First-principles data

[RS-DDH] RaCaScBiO6 (F-43m, #216): calculated Eg^dir = 4.062 eV
[HSE06] ordered TiAuAl0.5In0.5 (P-4m2, #115): calculated Eg^dir = 0.892 eV, isotropic shear modulus μ (Hill approximation) = 56.00 GPa, Hill Young's modulus EH = 146.4 GPa, second-order elastic constant C11 = 211.8 GPa, second-order elastic constant C12 = 68.65 GPa, second-order elastic constant C13 = 100.3 GPa
[DD-PBE0] ordered TlBr0.8I0.2 (C2/m, #12): calculated Eg^dir = 3.167 eV
[HSE06] Ca2AlBiO6 (R3, #146): calculated Eg^dir = 3.087 eV, optical transition energy (median) = 8.836 eV